When the gas-phase ligand exchange CoCp2 + AlCl3 → CoCpCl + AlCpCl2 is calculated with collision-limit rate theory on PBE0-D3(BJ)//ωB97X-D3(BJ) (remark: not checked against measurements; no saddle was found, and the real rate may be far lower; needs a change of spin, so may be far slower), the log10 of an upper bound on the rate constant in cm³ molecule⁻¹ s⁻¹ (100 °C, quartet path, high-pressure limit) is -12.9, the log10 of an upper bound on the rate constant in cm³ molecule⁻¹ s⁻¹ (200 °C, quartet path, high-pressure limit) is -11.7, the log10 of an upper bound on the rate constant in cm³ molecule⁻¹ s⁻¹ (300 °C, quartet path, high-pressure limit) is -11.0 and the log10 of an upper bound on the rate constant in cm³ molecule⁻¹ s⁻¹ (400 °C, quartet path, high-pressure limit) is -10.5.
We ran collision-limit rate theory on r2SCAN-D4//ωB97X-D3(BJ) on the gas-phase ligand exchange TaI5 + BH3 → TaHI4 + BH2I (remark: not checked against measurements; no saddle was found, and the real rate may be far lower; one step's saddle wasn't found in DFT) and found that its log10 k_∞ at 100 °C (upper limit, k_∞ in cm³ molecule⁻¹ s⁻¹) is -10.5, its log10 k_∞ at 200 °C (upper limit, k_∞ in cm³ molecule⁻¹ s⁻¹) is -10.0, its log10 k_∞ at 300 °C (upper limit, k_∞ in cm³ molecule⁻¹ s⁻¹) is -9.6 and its log10 k_∞ at 400 °C (upper limit, k_∞ in cm³ molecule⁻¹ s⁻¹) is -9.4.
We ran collision theory for hard spheres 5 Å across on the vapor-phase conversion of NbF5 and AlH(CH3)2 into NbHF4 and Al(CH3)2F by exchange of ligands (remark: not checked against measurements; no saddle was found, and the real rate may be far lower) and found that its log10 k_∞ at 100 °C (upper limit, k_∞ in cm³ molecule⁻¹ s⁻¹) is -9.5, its log10 k_∞ at 200 °C (upper limit, k_∞ in cm³ molecule⁻¹ s⁻¹) is -9.4, its log10 k_∞ at 300 °C (upper limit, k_∞ in cm³ molecule⁻¹ s⁻¹) is -9.4 and its log10 k_∞ at 400 °C (upper limit, k_∞ in cm³ molecule⁻¹ s⁻¹) is -9.4.
We ran collision theory for hard spheres 5 Å across on the abstraction reaction PtF6 + SiH3 → PtF5 + SiH3F in the gas phase (remark: not checked against measurements; no saddle was found, and the real rate may be far lower; one step's saddle wasn't found in DFT) and found that its log10 k_∞ at 100 °C (upper limit, k_∞ in cm³ molecule⁻¹ s⁻¹) is -9.4, its log10 k_∞ at 200 °C (upper limit, k_∞ in cm³ molecule⁻¹ s⁻¹) is -9.3, its log10 k_∞ at 300 °C (upper limit, k_∞ in cm³ molecule⁻¹ s⁻¹) is -9.3 and its log10 k_∞ at 400 °C (upper limit, k_∞ in cm³ molecule⁻¹ s⁻¹) is -9.3.